Simulation summary

w-aluminum nitride, pair made of a substitutional O impurity at the N site and a missing Al atom, Cs geometry, charge q = 0
functional: PBEsol at r2SCAN's lattice
remark: the ground state's spin is unsure
average O–Al bond length over 3 bonds to the defect O: 1.825 angstrom